Formula, Symmetry, System, Functional, Remark, Result, expt.
AlCoFe, No. 156, -, r²SCAN, -, magnetic moment 1.0 Bohr magnetons per atom, -
HSbS2, No. 12, -, SCAN+rVV10, -, CBM effective mass 0.40 m₀, -
MnS2, No. 186, moments aligned in the same direction, r2SCAN+rVV10, -, magnetic moment 1.0 Bohr magnetons per atom, -
AlScLu2O6, No. 12, -, HSE06, -, CBM effective mass 0.53 m₀, -
CdPb5SeTe5, No. 156, -, r²SCAN, -, CBM effective mass 0.16 m₀, -
C4H2N2O4, No. 14, P = 6 GPa, rVV10, without LO-TO splitting, highest Γ-point phonon frequency 3092 cm⁻¹, -
NbZrC, No. 164, P = 5 GPa, PBEsol, -, mean density of states in a window of roughly ±0.4 eV centred on EF 0.721 states/eV per atom, -
W8SiC3, No. 166, -, SevenNet-l3i5 (machine-learned potential), -, G_Hill 57.68 GPa; aggregate Young's modulus Y (VRH) 162.3 GPa; elastic stiffness coefficient c11 372.1 GPa; elastic stiffness coefficient c12 262.2 GPa; elastic stiffness coefficient c13 247.4 GPa; elastic stiffness coefficient c33 349.1 GPa, -
Nb2V2Si4As3P, I4mm, -, AM05, doubtful: it includes the strain energy of another functional's geometry, ΔEf -0.6 eV/atom, -
ZrTeSe4, No. 12, ε_biax = +3% in the (100) plane, PET-OMat-S+D3(BJ) (machine-learned potential), -, atomic volume 27 Å³ per atom, -
Ba3La6CoNi2, P-31m, -, PBEsol, -, lowest Γ-point phonon frequency excluding acoustic modes (imaginary reported as negative) 11.22 cm⁻¹, -
C2N2, No. 61, P = 1 GPa, rev-vdW-DF2, -, atomic volume 15 Å³ per atom, -
NbTe2, No. 42, -, LAK, -, calculated bandgap 0.0 eV, "NbTe2 (phase not stated): band gap = 0 eV (metallic, no gap)"
Cu2Ni5V, No. 139, ε_biax = +2.4% in the (001) plane, MACE-MPA-0 (machine-learned potential), -, E_strained − E_unstrained 9.764 meV/atom; mean in-plane stress σ∥ (positive = tensile) 5.486 GPa, -
Ge2Si11C, No. 44, ε_biax = +0.8% in the (100) plane, r²SCAN, -, lattice constant a 3.784 angstrom; unit cell dimension b 3.744 angstrom; c-axis length 37.65 angstrom; volumetric mass density 2.903 g/cm3; avg. NN distance rNN 2.294 angstrom; min. C–1NN distance 2.117 angstrom, -
Si9C7, No. 156, -, MN15-L, -, calculated bandgap 0.0 eV, -
Ru3V5, No. 123, ε_biax = +0.75% in the (001) plane, HSE06, -, mean density of states in a window of roughly ±0.2 eV centred on EF 0.703 states/eV per atom; E_strained − E_unstrained 2.449 meV/atom; mean in-plane stress σ∥ (positive = tensile) 4.121 GPa, -
ordered Sn0.5Si0.375Ge0.125, No. 156, ε_biax = -0.75% in the (0001) plane, HSE06, -, lattice constant a 4.228 angstrom; c-axis length 13.95 angstrom; volumetric mass density 4.856 g/cm3; avg. NN distance rNN 2.483 angstrom; min. Sn–1NN distance 2.591 angstrom; distance from Sn to its farthest first-shell neighbor 2.840 angstrom, -
SrSbS4, No. 2, ε_biax = +1.5% in the (001) plane, r²SCAN, -, lattice constant a 5.649 angstrom; unit cell dimension b 7.091 angstrom; c-axis length 8.366 angstrom; volumetric mass density 3.530 g/cm3; avg. NN distance rNN 2.429 angstrom; min. S–1NN distance 2.076 angstrom, -
BiCa2SbO6, No. 148, -, MACE-MPA-0 (machine-learned potential), -, elastic stiffness coefficient c44 55.50 GPa; Voigt-Reuss-Hill Poisson ratio ν_VRH 0.294; polycrystalline longitudinal sound velocity 5.812 km/s; transverse acoustic velocity vT in polycrystalline form 3.139 km/s; ΘD (elastic) 427.7 K, -
Au4AgIn, Cmmm, -, r2SCAN+SOC, doubtful: it includes the strain energy of another functional's geometry, ΔEf -0.1 eV/atom, -
Zn2Ba, No. 74, -, r2SCAN+rVV10, -, ΔEf -0.2 eV/atom, -
In2AuNi3, No. 191, -, PBEsol, -, lowest Γ-point phonon frequency excluding acoustic modes (imaginary reported as negative) 27.01 cm⁻¹, -
Cd2SnPb3Te6, No. 164, "17% unlike-species pairs, P-3m1 ordering", r²SCAN, -, ΔEf -0.4 eV/atom, -